First-principles data

Formula; Symmetry; Case; Functional; Result
AgBi2O3F; P21/m, monoclinic; -; r2SCAN+rVV10 and r2SCAN; "conduction-band Fröhlich electron–phonon coupling constant 2.79; Eb (electron polaron) 115 meV; e⁻ polaron eff. mass 1.6 m0; valence-band Fröhlich constant 3.34; hole-polaron binding energy Eb 141 meV; m* (hole polaron) 2.7 m0"
MgTiNi2Sb2; I-42d, tetragonal; -; r2SCAN meta-GGA; "conduction-band Fröhlich electron–phonon coupling constant 0.271; Eb (electron polaron) 8.7 meV; e⁻ polaron eff. mass 1.2 m0; valence-band Fröhlich constant 0.189; hole-polaron binding energy Eb 6.1 meV; m* (hole polaron) 0.72 m0"
Hf2Al; I4/mcm, tetragonal; -; PBEsol + SOC; "EPC constant λ 0.55; relative contribution of the three lowest phonon branches to λ 41 %; superconducting Tc 1.3 K; anisotropic Tc 1.4 K; critical temperature Tc estimated with McMillan's equation 1.4 K; Allen–Dynes Tc 1.5 K"
Ag3Sn2Ge3P6; I-43m; holes; HSE06 + SOC; "300 K Seebeck coefficient when doped to 1e+18 carriers per cubic centimeter 624 μV K⁻¹; 300 K Seebeck coefficient when doped to 1e+19 carriers per cubic centimeter 425 μV K⁻¹; 300 K Seebeck coefficient when doped to 1e+20 carriers per cubic centimeter 224 μV K⁻¹; 300 K Seebeck coefficient when doped to 1e+21 carriers per cubic centimeter 30 μV K⁻¹"
NdPdAs; P63/mmc, hexagonal; valence-band holes; HSE06 hybrid DFT; "largest ratio of power factor to scattering time at 300 K 1.5 ×10¹⁰ W/(m K² s); largest ratio of power factor to scattering time at 600 K 4.4 ×10¹⁰ W/(m K² s); largest ratio of power factor to scattering time at 900 K 7.2 ×10¹⁰ W/(m K² s)"
ThNi2H2; P6/mmm, hexagonal; -; PBEsol + SOC; "ρ (I ∥ a) at 300 K 23 μΩ cm; resistivity parallel to c at 300 K 11 μΩ cm"
Ni2MnTi3(PO4)6; R3, rhombohedral; at T = 600 K; r2SCAN+U; "a-axis phonon thermal conductivity κph 1.7 W m⁻¹ K⁻¹; lattice contribution to the b-axis thermal conductivity 1.7 W m⁻¹ K⁻¹; lattice part of the thermal conductivity along c 1.6 W m⁻¹ K⁻¹"
Rb2TiTeO6; R3, rhombohedral; at T = 300 K; r2SCAN meta-GGA; "lattice thermal conductivity κL 3.1 W m⁻¹ K⁻¹; isotopically pure κph 3.1 W m⁻¹ K⁻¹; lattice thermal conductivity of a polycrystal with 100 nm grains 2.3 W m⁻¹ K⁻¹; lattice thermal diffusivity 1.5 mm²/s; volumetric heat capacity at constant volume 2.02 MJ/(m³ K); heat-capacity-weighted anharmonic phonon linewidth as a percentage of frequency 2.3"